(11$\bar{2}$0)-oriented AlMoN$_2$ surface in P3m1, 6.0-Å-thick slab
functional: r²SCAN+SOC
remark: doubtful: it includes the strain energy of another functional's geometry
surface formation energy: 1.3 J/m^2

Ti4TaN4 in I4/m, (100) surface, 13.3 Å film
functional: HISS
remark: doubtful: it includes the strain energy of another functional's geometry
surface formation energy: 2.5 J/m^2

Co3CuAl2 in P4mm, (110) surface, 5.9 Å film
functional: DFT-HSE06
remark: doubtful: it includes the strain energy of another functional's geometry
surface formation energy: 1.2 J/m^2

(100)-oriented Cs$_4$O$_4$Rh surface in I4/m, 12.9-Å-thick slab
functional: DFT-HSE06
remark: not the ground state
surface formation energy: 0.3 J/m^2

Sc2AsTe in P63/mmc, (11-20) surface, 7.8 Å film
functional: DFT-PBEsol
surface formation energy: 1.2 J/m^2

(101)-oriented RhTa$_2$ surface in I4/mcm, 11.9-Å-thick slab
functional: PET-OMAD-S (machine-learned potential)
surface formation energy: 2.5 J/m^2

BaH4O2Br2 in C2/c, (001) surface, 3.8 Å film
functional: DFT-HSE06
surface formation energy: 0.2 J/m^2

(010)-oriented ordered In$_{0.6}$Ga$_{0.4}$P$_{0.2}$As$_{0.8}$ surface in Cm, 4.2-Å-thick slab
functional: r²SCAN+rVV10
remark: doubtful: it includes the strain energy of another functional's geometry
surface formation energy: 0.6 J/m^2

(110)-oriented O$_4$Sc$_4$Se$_4$Ti surface in C2/m, 10.1-Å-thick slab
functional: BEEF-vdW
remark: doubtful: it includes the strain energy of another functional's geometry
surface formation energy: 0.6 J/m^2

(10$\bar{1}$0)-oriented NbV$_2$ surface in P6$_3$/mmc, 8.7-Å-thick slab
functional: WC
remark: doubtful: it includes the strain energy of another functional's geometry
surface formation energy: 2.9 J/m^2

TiMo in Pmmn, (010) surface, 4.4 Å film
functional: PET-OMat-S (machine-learned potential)
surface formation energy: 2.1 J/m^2

(11$\bar{2}$0)-oriented GaGeN$_2$Ti$_4$ surface in P$\bar{6}$m2, 4.5-Å-thick slab
functional: DFT-PBEsol
surface formation energy: 2.2 J/m^2

TiMnSb in Pnma, (100) surface, 13.4 Å film
functional: BEEF-vdW
remark: doubtful: it includes the strain energy of another functional's geometry
surface formation energy: 1.1 J/m^2

(11$\bar{2}$0)-oriented NiO$_6$SrTe surface in P312, 7.5-Å-thick slab
functional: SevenNet-0 (machine-learned potential)
surface formation energy: 0.8 J/m^2

(100)-oriented Ge$_2$Mg$_3$ surface in P4$_3$2$_1$2, 5.3-Å-thick slab
functional: DFT-r2SCAN
remark: doubtful: it includes the strain energy of another functional's geometry
surface formation energy: 0.7 J/m^2

(001)-oriented Pd$_{12}$W surface in Im$\bar{3}$, 3.7-Å-thick slab
functional: BLYP
remark: doubtful: it includes the strain energy of another functional's geometry
surface formation energy: 1.2 J/m^2

(11$\bar{2}$0)-oriented ordered In$_{0.5}$Al$_{0.5}$Sb$_{0.5}$As$_{0.5}$ surface in P3m1, 8.6-Å-thick slab
functional: PET-MAD-S 1.6+D3(BJ) (machine-learned potential)
surface formation energy: 0.7 J/m^2

(11$\bar{2}$0)-oriented Ir$_2$NiRu$_3$ surface in P3m1, 5.4-Å-thick slab
functional: r²SCAN+rVV10
remark: doubtful: it includes the strain energy of another functional's geometry
surface formation energy: 3.7 J/m^2

CaAg2ZnF8 in C2/m, (010) surface, 3.4 Å film
functional: PET-MAD-S 1.6 (machine-learned potential)
surface formation energy: 0.4 J/m^2

ZnInPS in R3m, (11-20) surface, 12.0 Å film
functional: PET-MAD-S 1.6 (machine-learned potential)
surface formation energy: 0.6 J/m^2

(110)-oriented MoTa$_3$W$_4$ surface in P4/mmm, 6.8-Å-thick slab
functional: DFT-r2SCAN
surface formation energy: 3.3 J/m^2

(11$\bar{2}$0)-oriented SSe$_2$Sr$_3$ surface in P$\bar{3}$m1, 6.5-Å-thick slab
functional: r²SCAN+D3(BJ)-ATM
surface formation energy: 1.0 J/m^2

(110)-oriented AlAu$_2$Ti surface in Fm$\bar{3}$m, 6.8-Å-thick slab
functional: DFT-r2SCAN
surface formation energy: 1.4 J/m^2

(101)-oriented AsBaHMg surface in P4/nmm, 11.9-Å-thick slab
functional: r²SCAN+D3(BJ)
remark: doubtful: it includes the strain energy of another functional's geometry
surface formation energy: 0.8 J/m^2

(11$\bar{2}$0)-oriented Al$_2$C$_2$Ti$_3$W surface in P3m1, 6.0-Å-thick slab
functional: DFT-HSE06
remark: doubtful: it includes the strain energy of another functional's geometry
surface formation energy: 2.8 J/m^2

TiNbSb in P4/nmm, (001) surface, 17.6 Å film
functional: DFT-PBEsol
surface formation energy: 2.9 J/m^2

V3Si2 in P4/mbm, (100) surface, 6.3 Å film
functional: PET-MAD-S 1.6 (machine-learned potential)
surface formation energy: 2.9 J/m^2

(10$\bar{1}$0)-oriented Al$_2$Mg$_3$Pd$_4$ surface in P$\bar{3}$m1, 11.3-Å-thick slab
functional: DFT-PBEsol
surface formation energy: 1.5 J/m^2

(010)-oriented C$_2$Hf$_4$N$_3$Nb surface in Cm, 4.5-Å-thick slab
functional: HSE12s
remark: doubtful: it includes the strain energy of another functional's geometry
surface formation energy: 1.8 J/m^2

(110)-oriented Al$_2$SiTe surface in I$\bar{4}$2d, 14.7-Å-thick slab
functional: PET-OMAD-S (machine-learned potential)
surface formation energy: 0.7 J/m^2

TiNb2Sn in F-43m, (110) surface, 4.6 Å film
functional: WC
remark: doubtful: it includes the strain energy of another functional's geometry
surface formation energy: 1.8 J/m^2

Zr2CuGe4 in Cmcm, (001) surface, 9.4 Å film
functional: PET-OMat-S (machine-learned potential)
surface formation energy: 1.4 J/m^2